First-principles data

crystal & system & theory & remark & result \\
\hline
CH2C(O)CHC(CH)O adsorbed on Rh(111) precovered with 3.0 I per nm² & 1.01 nm² cell & rev-vdW-DF2 & - & net Bader charge of the adsorbate -0.83 e; ΔWF on adsorption 0.59 eV; maximum harmonic vibrational wavenumber of the adsorbate 3088 cm^-1 \\
cyclo[C(CHCH)CCHCHCHCH] adsorbed on Mo(321) & - & rev-vdW-DF2 & - & net Bader charge of the adsorbate -2.25 e; Δφ on adsorption at 1.11 nm² per adsorbate -0.50 eV; maximum harmonic vibrational wavenumber of the adsorbate 3080 cm^-1 \\
PH$_3$ on the siloxane-terminated α-quartz SiO$_2$(0001) surface & adsorbed as the whole molecule, 0.70 per square nanometre & r²SCAN+rVV10 & - & net Bader charge of the adsorbate 0.01 e; adsorption-induced change in vacuum level, ΔE$_{vac}$ -0.01 eV \\
CoCp adsorbed on Co/Si-terminated CoSi(100) precovered with 13.7 Si per nm² & simulation cell of 1.17 nm² in the surface plane & rev-vdW-DF2 & - & net Bader charge of the adsorbate -0.26 e; ΔWF on adsorption -0.56 eV; maximum harmonic vibrational wavenumber of the adsorbate 3150 cm^-1 \\
NbF5 adsorbed on bare Cu(111) & coverage 1.14 per nm², intact & r²SCAN+rVV10 & - & net Bader charge of the adsorbate -0.27 e; adsorbate-induced work-function shift, Δφ 0.23 eV \\
SiMe2(NMe2)2 adsorbed on fluorinated wurtzite ZnO(10-10), with 11.9 F per nm² & coverage 0.75 per nm², intact & r²SCAN+rVV10 & the surface is metastable, as it has a lower form; a bond of the surface opens & net Bader charge of the adsorbate 0.24 e; adsorption-induced change in vacuum level, ΔE$_{vac}$ -1.72 eV \\
SiCl$_4$ on clean monoclinic HfO$_2$(-111) & adsorbed as the whole molecule, 0.76 per square nanometre & r²SCAN+rVV10 & at best metastable, as a reacted form is lower in r2SCAN+rVV10 & net Bader charge of the adsorbate 0.05 e; adsorption-induced change in vacuum level, ΔE$_{vac}$ 0.82 eV \\
Ir(cyclo[CH$_2$CHCHCHCHCH])/Ir(211) & - & rev-vdW-DF2 & - & net Bader charge of the adsorbate -0.02 e; Δφ on adsorption at 1.09 nm² per adsorbate -1.00 eV; maximum harmonic vibrational wavenumber of the adsorbate 3052 cm^-1 \\
CNH$_2$ on Al/Ir-terminated IrAl(110) & - & rev-vdW-DF2 & - & net Bader charge of the adsorbate -0.19 e; Δφ on adsorption at 1.02 nm² per adsorbate -0.96 eV; maximum harmonic vibrational wavenumber of the adsorbate 3509 cm^-1 \\
N$_2$/Si(100)-(2×1)-H (one H bonded to each dimer atom) & adsorbed as the whole molecule, 0.85 per square nanometre & r²SCAN+rVV10 & - & net Bader charge of the adsorbate -0.02 e; adsorption-induced change in vacuum level, ΔE$_{vac}$ 0.02 eV \\
SiMe2(NMe2)2 adsorbed on Si0.5Ge0.5(100)-(2×1), with one H on each dimer atom & coverage 0.82 per nm², intact & r²SCAN+rVV10 & one random arrangement of the alloy & net Bader charge of the adsorbate -0.01 e; adsorption-induced change in vacuum level, ΔE$_{vac}$ -0.21 eV \\
Ti(cyclo[CCHCHCHCH]) adsorbed on N/Ti-terminated TiN(100) & - & rev-vdW-DF2 & - & net Bader charge of the adsorbate 0.02 e; Δφ on adsorption at 1.07 nm² per adsorbate 0.30 eV; maximum harmonic vibrational wavenumber of the adsorbate 3122 cm^-1 \\
Hf(OtBu)4 adsorbed on hydroxylated monoclinic ZrO2(-111), with 4.5 bridging OH per nm² & adsorbed as the whole molecule, 0.56 per square nanometre & r²SCAN+rVV10 & a bond of the surface opens & net Bader charge of the adsorbate 0.00 e; adsorption-induced change in vacuum level, ΔE$_{vac}$ -0.45 eV \\
SiH$_4$* on rutile SnO$_2$(110) fluorinated with 4.7 on-top and 4.7 bridging F per nm² & adsorbed as the whole molecule, 0.78 per square nanometre & r²SCAN+rVV10 & at best metastable, as a reacted form is lower in r2SCAN+rVV10 & net Bader charge of the adsorbate 0.04 e; adsorption-induced change in vacuum level, ΔE$_{vac}$ -0.09 eV \\
H2Se adsorbed on bare α-Al2O3(0001) & coverage 0.73 per nm², intact & r²SCAN+rVV10 & at best metastable, as a reacted form is lower in r2SCAN+rVV10 & net Bader charge of the adsorbate 0.01 e; adsorption-induced change in vacuum level, ΔE$_{vac}$ -0.28 eV \\
MoCl$_5$ on clean Cu$_2$O(111) & adsorbed as the whole molecule, 0.81 per square nanometre & r²SCAN+rVV10 & partly dissociated, with a bond stretched by over 18%; the gap nearly closes, so it's sensitive to the cell and method; distant slab atoms move, so it may depend on the cell's size; the surface is metastable, as it has a lower form; at best metastable, as a reacted form is lower in r2SCAN+rVV10 & net Bader charge of the adsorbate -0.72 e; adsorption-induced change in vacuum level, ΔE$_{vac}$ 0.90 eV; absolute net spin population of the adsorbate from Hirshfeld analysis 1.95 μ_B \\
N$_2$O on θ-TaN(0001), clean Ta-terminated slab & adsorbed as the whole molecule, 1.12 per square nanometre & r²SCAN+rVV10 & the surface is metastable, as it has a lower form; at best metastable, as a reacted form is lower in r2SCAN+rVV10 & net Bader charge of the adsorbate -1.99 e; adsorbate-induced work-function shift, Δφ 0.07 eV \\
cyclo[CH(SiI2)CHCHCHCH] adsorbed on Si-terminated C49-TiSi2(021) (axes a < c < b) & - & rev-vdW-DF2 & some starts fell apart, so it may be short-lived & net Bader charge of the adsorbate -2.61 e; Δφ on adsorption at 1.36 nm² per adsorbate -0.19 eV; maximum harmonic vibrational wavenumber of the adsorbate 2960 cm^-1 \\
Al(N(CH3)2)(acac) adsorbed on Al/Ni-terminated NiAl(110) & acac: acetylacetonate & rev-vdW-DF2 & - & net Bader charge of the adsorbate 0.44 e; Δφ on adsorption at 1.64 nm² per adsorbate -1.06 eV; maximum harmonic vibrational wavenumber of the adsorbate 3119 cm^-1 \\
CH$_3$N–MoSi$_2$(110) adsorption system (tetragonal substrate, molybdenum/silicon surface termination) & - & rev-vdW-DF2 & - & net Bader charge of the adsorbate -1.36 e; Δφ on adsorption at 1.25 nm² per adsorbate -0.31 eV; maximum harmonic vibrational wavenumber of the adsorbate 2992 cm^-1 \\
aniline adsorbed on bare Ge(100), with buckled dimers (p(2×2)) & adsorbed as the whole molecule, 0.78 per square nanometre & r²SCAN+rVV10 & - & net Bader charge of the adsorbate 0.13 e; adsorption-induced change in vacuum level, ΔE$_{vac}$ -0.77 eV \\
Hf(OMe)4 adsorbed on amorphous Si3N4 with 4.3 NH2 and 4.3 NH per nm² & adsorbed as the whole molecule, 0.86 per square nanometre & r²SCAN+rVV10 & one small patch, and a learned potential made the glass; the surface is metastable, as it has a lower form & net Bader charge of the adsorbate -0.19 e; adsorption-induced change in vacuum level, ΔE$_{vac}$ 0.09 eV \\
CH3N adsorbed on Ni(111) & - & rev-vdW-DF2 & - & net Bader charge of the adsorbate -0.52 e; Δφ on adsorption at 0.85 nm² per adsorbate -0.58 eV; maximum harmonic vibrational wavenumber of the adsorbate 2991 cm^-1 \\
SiMe3Cl adsorbed on bare rutile TiO2(110) & adsorbed as the whole molecule, 0.87 per square nanometre & r²SCAN+rVV10 & at best metastable, as a reacted form is lower in r2SCAN+rVV10 & net Bader charge of the adsorbate 0.07 e; adsorption-induced change in vacuum level, ΔE$_{vac}$ -1.00 eV \\